Simulation summary

* amorphous Al₂O₃ film surface with an areal OH density of 7.2/nm², bis(tert-butylimido)bis(dimethylamido)molybdenum adsorbed on a full inhibitor layer of butylphosphonic acid (bound by BuPO3H2 + OH* → PC4H10O3* + H2O; 5.4 per nm²), 1.11 nm² supercell, gas pressure 10 Pa: transition-state theory on rev-vdW-DF2//r2SCAN+rVV10 (remark: not checked against measurements; crowded by its periodic images; one patch of a glass that a learned potential made; the reference layer relaxed to a lower form; the slab has a lower form; with estimated vibrations) log10 of the fractional coverage of physisorbed or chemisorbed intact molecules in equilibrium with the gas at 250 °C, not counting reactions -9.8